When the (100) surface of Ti2WGe2 [P4/mbm] (13.2 Å film) is calculated with DFT (r2SCAN), the mean distance to the nearest neighbour is 2.560 Å, the distance between the film's outermost nuclei is 12.24 Å and the shortest distance between two atoms is 2.485 Å. We ran rVV10 on a freestanding sheet of Sc$_{2}$Bi$_{2}$Sb$_{2}$Te$_{9}$ [Cm] (1 monolayer) and found that its ionization potential is 5.30 eV. We ran r2SCAN+SOC on a hafnium dopant on a niobium site (HfNb) in Nb$_{2}$GaC MAX phase [P6$_{3}$/mmc] (1 of 16 replaced) and found that its density of states within about 0.4 eV of the Fermi level is 0.383 states/eV per atom. When a gold dopant on a palladium site (AuPd) (3-fold site) in Sr$_{2}$Pd$_{4}$As$_{3}$ [I$\bar{4}$m2] (1 of 20 replaced) is calculated with r2SCAN+SOC, the density of states within about 0.4 eV of the Fermi level is 0.375 states/eV per atom. We ran r2SCAN+SOC on a scandium dopant on a nickel site (ScNi) in Ni$_{2}$In$_{3}$ [P$\bar{3}$m1] (16.7% Sc doping) and found that its density of states within about 0.4 eV of the Fermi level is 0.411 states/eV per atom. When a carbon dopant on an oxygen site (CO) in Ca$_{3}$SiO [Imma] (1 of 6 replaced) is calculated with DFT (r2SCAN) (remark: doubtful: the moment doesn't fit the electron count, so bands are partly filled on this k-mesh), the net spin moment of the cell is 0.890 μB and the largest spin moment on one atom is 0.542 μB. When the (100) surface of Ga3NAsSb [Imm2] (7.5 Å film) is calculated with SCAN+rVV10, the work function is 4.59 eV. We ran N12-SX on the Ge$_{2}$Si$_{3}$ (001) surface [C2/c] (film thickness: 9.3 Å, termination: H) and found that its calculated band gap is 2.11 eV. When CaRu$_{2}$CP [Cmcm] is calculated with DFT-PBEsol, the density of states within about 0.2 eV of the Fermi level is 0.455 states/eV per atom. When the (11-20) surface of NiSn [P63/mmc] (13.7 Å film) is calculated with vdW-DF2, the density of states within about 0.2 eV of the Fermi level is 0.558 states/eV per atom. When a platinum dopant on a gold site (PtAu) (next to 2 Au and 10 Cu) in Au$_{3}$Cu$_{13}$ [Amm2] (1 of 6 replaced) is calculated with hybrid DFT (HSE06) (remark: doubtful: it includes the strain energy of another functional's geometry), the substitution energy is -0.51 eV. When the FePd$_{2}$Cu (110) surface [P4/mmm] (film 7.7 angstroms in thickness) is calculated with SevenNet-0 (machine-learned potential), the surface energy is 1.24 J/m². When SrTiF$_{5}$ [C2/c] is calculated with DFT (r2SCAN), the largest spin moment on one atom is 0.759 μB. We ran DFT (r2SCAN) on La$_{2}$RhGa [P2$_{1}$/m] and found that its shortest distance between two atoms is 2.724 Å. We ran DFT (r2SCAN) on YPd3Se4 [Pm-3n] and found that its lattice constant a is 6.991 Å. We ran DFT-PBEsol on a neutral Pd vacancy in ZrPd2Ag [P4/mmm] (32-atom cell, from the pure elements) and found that its formation energy is 2.21 eV. We ran DFT (LDA) on a lead dopant on a bismuth site (PbBi) (12-fold site) in Ba$_{2}$GaBi$_{5}$ [I4mm] (1 of 20 replaced) (remark: doubtful: it includes the strain energy of another functional's geometry) and found that its substitution energy is 0.09 eV. We ran DFT (LDA) on neutral antisite indium on the zinc sublattice (InZn) (site 3 of 3) in Zn$_{12}$In [C2/m] (in the indium-rich limit, using a cell of 26 atoms) (remark: doubtful: it includes the strain energy of another functional's geometry) and found that its formation energy is -0.02 eV. When O substituting for Cl (next to 1 Au) in Cs2CuAuCl6 [I4/mmm] (1 in 18) is calculated with r2SCAN+D3(BJ), the substitution energy is 1.40 eV. We ran PET-MAD-S 1.6 (machine-learned potential) on the YScAuAg (110) surface [F$\bar{4}$3m] (film 7.4 angstroms in thickness) and found that its surface energy is 1.14 J/m². We ran DFT (r2SCAN) on a chlorine dopant on a selenium site (ClSe) in parkerite-type Rh$_{3}$Bi$_{2}$Se$_{2}$ (1 of 8 replaced) and found that its lattice constant a is 11.58 Å, its lattice constant b is 8.386 Å, its lattice constant c is 8.351 Å, its mean distance from the doped site to its 3 nearest neighbours is 2.438 Å and its change in volume per atom is -0.615 %. We ran rSCAN on a neutral vacancy on the phosphorus sublattice (VP) (site 1 of 4) in Al$_{8}$P$_{5}$Sb$_{3}$ [Amm2] (32-atom cell, chemical potentials of the pure elements) (remark: doubtful: it includes the strain energy of another functional's geometry) and found that its formation energy is 4.45 eV. We ran vdW-DF-C09 on Ba$_{3}$PbO$_{4}$ [Amm2] (remark: doubtful: it includes the strain energy of another functional's geometry) and found that its formation energy is -2.53 eV per atom. When the KNa$_{2}$Sb (110) surface [Fm$\bar{3}$m] (film 10.9 angstroms in thickness) is calculated with vdW-DF-cx, the calculated band gap is 0.63 eV. In the lab, bulk KNa2Sb (Fm-3m) shows a band gap of 1.0 eV. When the (10-10) surface of TiMn2O6 [P-31m] (16.5 Å film) is calculated with hybrid DFT (HSE06) (remark: not the ground state), the largest spin moment on one atom is 2.701 μB. When the Sc$_{4}$ZrRu$_{5}$ (110) surface [P4/mmm] (film 4.5 angstroms in thickness) is calculated with DFT (LDA), the work function is 3.62 eV. We ran hybrid DFT (HSE06) on Ga substituting for Zn in YRuZn2 [I4/mmm] (1 in 16) and found that its density of states within about 0.4 eV of the Fermi level is 0.284 states/eV per atom. We ran DFT (r2SCAN) on the (110) surface of InGaAsSb [P2221] (4.3 Å film) and found that its mean distance to the nearest neighbour is 2.519 Å, its distance between the film's outermost nuclei is 3.052 Å and its shortest distance between two atoms is 2.399 Å. We ran SevenNet-0 (machine-learned potential) on the L10 FeNi (110) surface (film 8.7 angstroms in thickness) and found that its surface energy is 2.08 J/m². We ran DFT (r2SCAN) on Ge substituting for P in KZnP [P63/mmc] (1 in 8) (remark: doubtful: the moment doesn't fit the electron count, so bands are partly filled on this k-mesh) and found that its calculated widest gap near the Fermi level is 0.773 eV and its calculated gap between filled and empty levels is 0.000 eV. We ran DD-r2SCANH on a neutral Na vacancy (site 1 of 2) in Na2TlBiI6 [R3] (30-atom cell) (remark: doubtful) and found that its calculated widest gap near the Fermi level is 2.316 eV, its net spin moment of the cell is 0.500 μB and its largest spin moment on one atom is 0.107 μB. We ran rev-vdW-DF2 on Sn$_{2}$S$_{2}$SeTe [Pm] and found that its volume is 26.1 Å³ per atom.